According to r2SCAN molecular dynamics, one impact of a neutral 75 eV Ar atom on Si(100)-(2×1), with one Cl on each dimer atom (incident along the normal, aimed at a point 0.1 Å from the highest Si atom, on a line that passes 0.75 Å from Cl 1.9 Å above the top and 0.10 Å from Si at the top, slab at 0 K, depths below the host's highest atom, negative above it) (remark: one trajectory, not a mean) has a ΔE_pot(t = 0.7 fs) of -0.01 eV, a ΔE_pot(t = 4.1 fs) of 0.08 eV, a ΔE_pot(t = 7.5 fs) of 1.11 eV, a ΔE_pot(t = 11 fs) of 7.24 eV, a ΔE_pot(t = 14.8 fs) of 23.74 eV and a ΔE_pot(t = 15.7 fs) of 26.17 eV. According to r2SCAN molecular dynamics, one impact of a neutral 25 eV Xe atom on monoclinic HfO₂(1̄11) after fluorination to a coverage of 18.3 F/nm² (incident along the surface normal, aim point 0.1 Å from the topmost Hf, trajectory 0.54 Å from F (1.8 Å above the top) and 0.10 Å from a top Hf, T = 0 K, depth measured down from the topmost host atom (negative above)) (remark: the total energy wasn't well conserved; one trajectory, not a mean) has a ΔE_pot(t = 312 fs) of 8.86 eV and a ΔE_pot(t = 396 fs) of 8.12 eV.